Task: estimate the LDA result for HfSSe in P-3m1 (ordering with P-3m1 symmetry, 38% of pairs unlike) (remark: doubtful: it includes the strain energy of another functional's geometry).
Answer: ΔE relative to the P3m1 ordered structure (38% unlike pairs) -1.164 meV/atom

Q: What does PBE give for the gallium aluminum phosphide GaAlP₂ in P3m1 (ordering with P3m1 symmetry, 12% of pairs unlike)?
A: The ΔE relative to the P3m1 ordered structure (38% unlike pairs) is -1.062 meV/atom.

Q: What does PBE give for Zn₂SSe in P3m1 (ordering with P3m1 symmetry, 12% of pairs unlike) (remark: doubtful: it includes the strain energy of another functional's geometry)?
A: The ΔE relative to the P3m1 ordered structure (38% unlike pairs) is -0.387 meV/atom.